Simulation summary

| Formula | Symmetry | Case | expt. | Functional | Remark | Result |
|---|---|---|---|---|---|---|
| B2 Ta3 | P4/mbm | - | - | HSE06 | not checked against measurements | Fermi surface area (both spin channels included) 19.5 Å⁻²; mean Fermi velocity vF 7.93 ×10⁵ m/s; N(EF) 0.210 states/(eV atom) |
| reaction Ni(dmap)2* → Ni(dmap)* + dmap* on Ni(111) | - | dmap: 1-dimethylamino-2-propoxide | - | harmonic transition-state theory on r2SCAN+rVV10//rev-vdW-DF2 | the same calculation in rev-vdW-DF2 missed its lab check on barriers; DFT didn't follow the whole path | log10 of the forward rate coefficient in s⁻¹ at 200 °C 5.4; log10 of the forward rate coefficient in s⁻¹ at 300 °C 6.7; log10 of the forward rate coefficient in s⁻¹ at 400 °C 7.7; log10 kb (s⁻¹ per site, unit coverages) at 300 °C 1.8; log10 of the reactive sticking coefficient at 300 °C 0.0 |
| amorphous In-Ga-Zn oxide (In:Ga:Zn = 3:1:2) | - | O atom (bonded to 2 In and 1 Ga; 3.13 Å from the defect) at an O vacancy holding one H (charge +1; as H on metal; the missing O was bonded to 2 In and 2 Zn; nearest metals Zn at 1.8 Å, In at 2.1 Å, In at 2.5 Å, Zn at 2.6 Å and In at 3.1 Å) | - | HSE06 on r2SCAN geometries | such values missed their lab check; a learned potential made the glass | ¹⁷O quadrupolar coupling constant C_Q 5.72 MHz |
| amorphous In2O3 | - | In atom (bonded to 5 O; 2.62 Å from the defect) at interstitial H (charge -1; as a hydroxyl; nearest metals In at 2.5 Å, In at 2.5 Å, In at 2.6 Å, In at 2.8 Å and In at 2.8 Å) | - | LAK on r2SCAN geometries | such values missed their lab check, which had only other elements; a learned potential made the glass; it may ionize in a larger cell; metals trap two of the electrons, and in HSE06 such forms are almost never as stable as charge +1; includes a lasting rearrangement of the glass | ¹¹⁵In quadrupolar coupling constant C_Q -219 MHz |
| wurtzite CdS | - | substitutional Ga on the Cd site | CdS (P63mc): defect level below the conduction band = 0.03 eV (for Ga, donor, Cd site), defect level below the conduction band = 33 meV (for Ga, donor, cation site) | r2SCAN+rVV10 with HSE06 band edges + a hydrogenic model with r2SCAN's band mass | this method missed its lab check | transition level ε(1+/0) measured from the VBM 2.20 eV; donor ionization energy (1+/0) 0.03 eV |
| Br5 C2 La4 | Immm | r2SCAN structure, axes a < b < c | - | PBEsol + Boltzmann transport with a constant mean free path | the same calculation in r2SCAN missed its lab check; without dispersion, so weakly bound layers or chains may lie too far apart; may not be converged; so anisotropic that a polycrystal's value can lie far from the mean; numerically unsure, as it hardly conducts in one direction | nH(295 K) from the magnitude of the mean Hall coefficient 0.896 ×10²² cm⁻³ |
| tetragonal PbTiO3(001) thin film (space group P4mm) with platinum (001) top and bottom electrodes shorted together | - | 21 cation planes thick, ending in PbO, fcc Pt strained to fit the film, abrupt single-domain model | - | RPBE on r2SCAN+rVV10 geometries | the same calculation in r2SCAN+rVV10 missed its lab check; includes any change in the interface's bonding | change in electron barrier height on polarisation reversal (pointing away from the electrode minus towards it) 0.33 eV |
| 8-formula-unit CaTiO3 perovskite supercell with 1 La substituted for Ca and 1 Ga for Ti | - | one quasi-random cell, stress-free | - | r2SCAN+rVV10 | not checked against measurements | relative energy ΔE referenced to 0.875 perovskite CaTiO3 and 0.125 perovskite LaGaO3 16.3 meV per formula unit |
| CH3CH2CH on the silicon-terminated (021) surface of C49-phase TiSi2 (lattice parameters a < c < b) | - | - | - | r2SCAN+rVV10//rev-vdW-DF2 | the same calculation in rev-vdW-DF2 missed its lab check | formation energy w.r.t. CH4(g) + H2(g) 2.02 eV |
| polar orthorhombic (Pca21) HfO2 with Y on 3.12% of the cation sites and F on 1.56% of the anion sites | - | stress-free, one quasi-random Hf31YO63F cell, uniform polarization reversal through the tetragonal structure | - | r2SCAN | not checked against measurements | ferroelectric switching barrier 82.4 meV per formula unit; energy of the switched state relative to the initial state, with the dopant sites unchanged 3.0 meV per formula unit; spontaneous polarisation along c, taken as half the switched charge 50.3 μC cm⁻² |
| gaseous NbF | - | - | - | PBE0-D3(BJ) | - | magnitude of the dipole moment 2.78 D; energy of the highest occupied molecular orbital -5.20 eV; calculated HOMO–LUMO gap 2.87 eV; zero point energy 3.9 kJ mol⁻¹; S° at T = 298 K 248 J/(mol K); harmonic vibrational frequency of the most intense IR band 654 cm-1 |
| N_O defect in a-In-Ga-Zn-O with a cation ratio of In:Ga:Zn = 2:1:2 | - | at an O site originally bonded to Zn at 2.01 Å, In at 2.08 Å, In at 2.19 Å, In at 2.24 Å | - | r2SCAN | a learned potential made the glass; not checked against measurements, and a related check on crystals missed; the RPA puts such levels lower in energy; one site in one model | transition level ε(1+/1-) measured down from the CBM 0.57 eV |
| Si-N cleavage reaction in silicon nitride wet etching by aqueous OH⁻ (model cluster Si(NH2)2(OH)-NH2) | - | 3 further explicit waters, etchant at 1 mol/L, associative path | - | LC-ωPBE-D3(BJ)/SMD//B3LYP-D4 | this method missed its lab check | Gibbs free energy of the product complex relative to the separated reactants at 25 °C -36.8 kJ mol⁻¹ |
| [Ga(C3H10N2)(H2O)4]3+ (solvent: water) | - | octahedral, singlet, ligand bound by 2 amine N; ligand, in any protonation state: 1,3-diaminopropane | - | ωB97M-V/SMD//B3LYP-D4 with no outer waters | - | energy of the highest occupied molecular orbital -11.251 eV; E_LUMO (possibly a diffuse state) 0.195 eV; gas-to-solution transfer energy (continuum solvent model) -1854.2 kJ mol⁻¹; dipole moment about the center of mass 10.65 D |
| clean (110) facet of Mo | - | reaction [C4H10N]* + MoO2Cl2 → Cl* + [C4H10N]MoO2Cl* at a full inhibitor layer of butylamine (bound by BuNH2 → C4H10N* + ½ H2; 5.9 per nm²), less one molecule per cell,, 1.54 nm² cell, gas at 10 Pa | - | transition-state theory on optB88-vdW//r2SCAN+rVV10 | not checked against measurements; from a constrained structure, not a true saddle; other bonds change too; the adsorbed precursor is ionized, so this holds only at about one per cell; the top may be a constrained point on the way into the layer; with estimated vibrations | log10 of net reaction events per site per second at 250 °C, disregarding competing reactions -1.9; log10 of net reaction events per site per second at 400 °C, disregarding competing reactions -1.6; log10 of net reaction events per site per second at 550 °C, disregarding competing reactions -1.3 |
| surface step SiH3OC(CH3)(CHC(CH3)(O))* → SiH2OC(CH3)(CHC(CH3)(O))* + H* on the Pt(111) surface | - | - | - | rev-vdW-DF2 | it probably has a faster way to split; the saddle is mainly another motion than the bond's breaking | stretched Si-H bond length in the TS geometry (bond breaking) 1.58 angstrom; rigid-slab imaginary frequency at the first-order saddle point, given as a positive number 42 cm-1; transition-state net Bader charge of the adsorbate 0.26 e; zero-point energy correction to the forward activation energy -0.01 eV |
| Sigma 3 (77-5)/(-1 -1 11)[1-10] asymmetrical tilt GB in TiN with the NaCl structure | - | - | - | r2SCAN | not checked against measurements | W_sep (to plain, relaxed crystal faces) 2.66 J/m^2; perfect-crystal cleavage energy for the planes of the boundary 5.13 J/m^2 |
| the reaction WH(Cp)* → WH* + (Cp)* on W(110) | - | - | - | optB88-vdW//rev-vdW-DF2 | this method puts whole depositions too far uphill | energy change of the surface reaction, each species adsorbed on its own 0.57 eV |
| gaseous Rh(NH2)3 | - | name: triamidorhodium | - | ωB97X-D3(BJ) | - | Hirshfeld charge on Rh 0.37 e; Hirshfeld charge on each NH2 ligand -0.12 e |
| wurtzite GaN with B on 4.17% of the cation sites | - | (0001) film at -2% biaxial strain, one quasi-random Ga46B2N48 cell, uniform polarization reversal through the layered hexagonal structure | - | PBEsol | not checked against measurements | ferroelectric switching barrier 600.9 meV per formula unit; energy of the switched state relative to the initial state, with the dopant sites unchanged 0.0 meV per formula unit |
| an isolated pair of neutral He and Li atoms | - | lowest electronic state found, head-on collision, by centre-of-mass energy | - | scalar-relativistic MP2 | not checked against measurements | minimum approach distance at an energy of 1000 eV 0.0641 angstrom |
| elementary step CCH2CH2CO* + O* → CCHCH2CO* + OH* on Ru(0001) | - | - | - | rev-vdW-DF2 | this method missed its lab check | E_act vs. separately adsorbed reactants 1.57 eV |
| isolated neutral Ga–In atom pair | - | lowest electronic state found, head-on collision, by centre-of-mass energy | - | scalar-relativistic Hartree-Fock | not checked against measurements | minimum approach distance at an energy of 1000 eV 0.634 angstrom; minimum approach distance at an energy of 3000 eV 0.4574 angstrom |
| amorphous HfO2 with 6.7 OH per 100 Å² of surface | - | reaction O-[C3H9Si]* + HfCp(NMe2)3 → O-Hf(C5H5)(NMe2)2* + [C3H9Si]NMe2 (HfCp(NMe2)3 = (cyclopentadienyl)tris(dimethylamido)hafnium) at a full inhibitor layer of (dimethylamino)trimethylsilane (bound by SiMe3(NMe2) + H* → SiC3H9* + C2H7N; 2.5 per nm²), less one molecule per cell,, 1.19 nm² cell | - | ωB97M-V//r2SCAN+rVV10 | not checked against measurements; one patch of a glass that a learned potential made; other bonds change too | adsorbed-product state energy with respect to the isolated reactants -1.20 eV; overall reaction energy, separated reactants to separated products -0.47 eV |